First-principles data

At the HSE06 ΔSCF level, a Si atom (bonded to 4 N at 1.72 Å; 2.3 Å from the defect's centre; 1.0 Å into the amorphous Si3N4 from the interface) at interstitial H (charge 0; spin moment 1 μB; 0.3 Å into the Si from the interface) in a stack of Si3N4/Si(001) (remark: atoms' shifts narrowly missed their lab check; one small model of the interface; the mean of any spin-split line; the H stays a proton, with its electrons on the stack's own atoms; the frozen core made Si's shifts 12% too large in test molecules; includes this model's interface dipole) shows a core-level Si 2p binding-energy shift (relative to the mean line inside the Si without the defect) of 1.99 eV.
According to DFT-r2SCAN, an unsaturated bond on a Ga atom bonded to three N atoms, close to the interface of SiO2 on the polar faces of Al0.25Ga0.75N (0.6 Å into the Al0.25Ga0.75N from interface 1, the metal face, (0001), of Al0.25Ga0.75N against SiO2, total charge 0, reaction: among the atoms of Ga-H + HCl, a step that breaks Ga-O, Ga-H and Cl-H and forms Al-Cl and H-H) (remark: one path at one site in one model; a more direct path may be much lower; an end point may not be fully relaxed; may include a change elsewhere in the stack; the climb out of an intermediate well exceeds this barrier; more than one step, with one saddle converged; not checked against measurements) has a forward barrier of 0.14 eV.
At the r²SCAN+rVV10 level, scandium-doped tetragonal ZrO2 (space group P42/nmc) with Sc on 12.5% of its cation sites and compensating vacancies on 3.12% of its O sites (on a (111) polar-phase template at +2% epitaxial strain, in its own energetically favored orientation, one Zr28Sc4O62 quasirandom configuration) (remark: not checked against measurements; the tetragonal cell is distorted, and is tetragonal only on average) shows a mean optical permittivity of 4.95.
At the DFT-HSE06 level, N_i in bixbyite In2O3 (total magnetic moment 0 μB for q = +3 and 1 μB for q = +2) shows a mass-weighted displacement ΔQ between the charge states (+3/+2) of 4.29 amu^½ Å and a largest displacement of an atom between the charge states (+3/+2) of 0.57 Å.
At the PBEsol on r²SCAN geometries level, the recoil ejection of Ga from the surface of clean GaN(10-10) surface (primary knock-on atom Ga, 0.82 Å deeper than the outermost atom, 4 Ga–N bonds to the slab, directed along the normal toward vacuum, 0.99 nm² cell, 0 K) (remark: not checked against measurements) shows a frozen-atom removal energy (to take neutral Ga far away with every atom frozen) of 11.05 eV.
According to r²SCAN+rVV10, a surface O atom (bonded to Ga and 2 Zn; 2.8 Å below the adsorbate-free surface's top heavy atom) beside intact adsorbed (3-dimethylaminopropyl)dimethylindium on a-InGaZnO4 functionalized with OH at 6.9 groups/nm² (coverage = 0.86/nm2) (remark: one small patch, and a learned potential made the glass; the surface is metastable, as it has a lower form; partly dissociated, with a bond stretched by over 18%; a bond of the surface opens) has a bond length O-Ga of 1.79 Å, a shortest bond length O-Zn of 1.85 Å and a longest bond length O-Zn of 1.91 Å.
According to r²SCAN on HSE06 geometries, the Zn_Ga-Ti_Ga associate in beta-Ga2O3 (charge +1, spin 1/2, on the Ga site with 4 O at a mean 1.84 Å and the Ga site with 6 O at a mean 2.00 Å, about C1 symmetry, nucleus: Ga with 6 O at 1.93 to 2.07 Å, 2.04 Å from the atom with the most spin) (remark: the isotropic part lacks core polarization; in a test radical the isotropic part was over 25% off the all-electron value) has an isotropic ⁶⁹Ga hyperfine coupling a of -48.5 MHz and an axial ⁶⁹Ga hyperfine coupling b (A∥ = a + 2b) of -0.39 MHz.
According to RPBE on r²SCAN geometries, calcium diffusing by the vacancy mechanism in TiSi in Pnma (replacing silicon, paired with a silicon vacancy, with b < c < a) (remark: not checked against measurements; activation energies built on it missed their lab check) has a migration barrier (along [010]) of 2.80 eV, a upper bound on the migration barrier (within the (100) plane) of 3.55 eV, a upper bound on the migration barrier (in all three dimensions) of 4.24 eV and a top of the highest hop in which the guest moves (above the lowest guest-vacancy pair) of 2.80 eV.
At the r²SCAN+rVV10 level, t-phase Hf0.5Zr0.5O2 (space group P42/nmc) with 6.25 cation% Sr and 6.25 cation% W (zero stress, one Hf14Zr14Sr2W2O64 special quasirandom structure (SQS)) (remark: the tetragonal cell is distorted, and is tetragonal only on average) shows a volume per cation site of 34.19 Å³.
At the rev-vdW-DF2 level, an ordered monolayer of the phosphonic acid C12H24F3O3P (R-PO(OH)2 → RPO3H* + ½ H2, R = 12,12,12-trifluorododecyl) on (0001) face of bare cobalt (coverage 3.17 molecules nm⁻², 1 per surface cell) shows a number of gauche bonds in the tails of 0 per cell, a mean number of bonds to the surface of 3 per molecule and a mean bond length from the molecule's O to the surface's Co of 2.11 Å.
According to rev-vdW-DF2, the reaction Zr(CH3C(CH2)CH3)Cp2Cl* → ZrCp2Cl* + CH3C(CH2)CH3* on Al-terminated D023-ZrAl3(110) (remark: this method missed its lab check; no saddle was found on the path) has an energy of the proposed path's top above the adsorbed reactant of 0.18 eV.
According to r²SCAN+rVV10, a zero-bias MIM junction of FE ZrO2(111) (Pca2_1) with Ru(0001) on both sides (6 cation planes thick, hcp Ru strained to fit the film, abrupt single-domain model, polarization counted from cubic fluorite, with 1/2 O removed and 1/2 F added for each outermost cation at its top interface, polarized away from the top interface) (remark: not checked against measurements; includes any change in the interface's reconstruction) has an energy change from the stoichiometric interface (relative to O2 and F2 at 0 K, uncorrected) of -0.14 eV per O replaced.